Calculated properties

compound; space group; method; optical dielectric constant (real part, 633 nm); imaginary part of the dielectric constant at a wavelength of 633 nm
Pd2Hf3Si3; Cmcm; r2SCAN; 3.7; 22
Sn4AuPt3Ca2; P-4m2; r2SCAN; -8.9; 15
ZnCuSb2; Amm2; r2SCAN; -5.3; 11
CuRhCoHf; Pmmm; r2SCAN; 16; 34
half-Heusler SnAuMn; -; r2SCAN; 4.4; 9.3
Ag6CuMg5; Immm; r2SCAN; -11; 8.4
PtV2C; P6_3/mmc; r2SCAN; -6.9; 40
AlAg; Pmmn; r2SCAN; -18; 28
La4CTe2S; P2/m; r2SCAN+rVV10; 3.0; 4.2
EuAuIn2; Cmcm; r2SCAN; 0.35; 22
TmAsSe; Pnma; r2SCAN; 0.85; 14
Pd5PtIn6; Cmmm; r2SCAN; -3.2; 6.4
Cu2CeGe2; I4/mmm; r2SCAN; 0.15; 19
Y2SeS; R3m; r2SCAN; -9.2; 13
SrGeBi; Cmcm; r2SCAN+rVV10; -3.4; 12
zincblende gallium bismuthide; -; r2SCAN+rVV10; 6.4; 14
InPu; P4/mmm; r2SCAN; -2.7; 23
Ru4La2Ge3P; P4mm; r2SCAN; 8.0; 15
Sr2Zn5Ga; Cmcm; r2SCAN; -9.4; 17
Sc6NiGe2; P-62m; r2SCAN; 3.0; 11
SnCoRh2; I4/mmm; r2SCAN; 3.3; 19
In9Sc2Sr3; Immm; r2SCAN; 1.4; 24
Zn3AuPt2Y3; P-62m; r2SCAN; -0.56; 11
AlIr2La2; Immm; r2SCAN; 3.3; 14